MnGaAl [P4_2/mmc] / SevenNet-l3i5 (machine-learned potential) / formation enthalpy -0.29 eV per atom
tetragonal SrC2 [I4/mmm] / PBEsol / mean electronic dielectric constant ε_∞ 3.720 / direction-averaged n(0) 1.929
Sr2Pt4SnGeSi2 [P-4m2], 4 GPa / r2SCAN / lattice parameter along the a axis 4.336 Å / c-axis lattice parameter 10.19 Å / mass density 10.43 g cm⁻³ / average distance from each atom to its closest neighbor 2.624 Å / shortest Si nearest-neighbour distance 2.371 Å / longest center-to-vertex distance in the Si coordination polyhedron 2.471 Å
HfSe2 [P6_3/mmc] / HSE06+D3(BJ) / mean atomic volume 23.6 A^3/atom
IrNi3 [C2/m] / r2SCAN / mean atomic volume 11.7 A^3/atom
Na2HgMnCl6 [R3], AFM, alternating (10-10) planes / r2SCAN / total magnetic moment per atom 0.00 μ_B/atom
TaNb4 [C2/m] / HSE06 / formation enthalpy 0.00 eV per atom
RhAu4 [Immm] / HSE06 / density of states within about 0.2 eV of the Fermi energy 0.476 states/eV per atom
Ba4Hf3S10 [I4/mmm], +2.4% [100]/[001] shear strain / r2SCAN / computed band-gap energy 1.00 eV
C3I3P3 [R-3c], at 3 GPa / rVV10 / computed min. direct gap 1.135 eV
rutile VO2, +4.5% [001]/[100] shear strain / HSE06 / stress in shear 6.387 GPa
CuAg3Zn2Si2S8 [P1] / PBEsol / m_e* 0.20 mₑ
Rb2KAg3Bi2 [R-3m] / SOGGA / formation enthalpy -0.17 eV per atom
LaLi3Al2 [P6/mmm] / r2SCAN+rVV10 / density of states within about 0.2 eV of the Fermi energy 0.643 states/eV per atom
SrMn7O12 [Im-3], -1% biaxial strain in the (001) plane / r2SCAN / total magnetic moment per atom 1.35 μ_B/atom
Nb2WIrO8 [Imm2] / MS1 / density of states within about 0.4 eV of the Fermi energy 0.369 states/eV per atom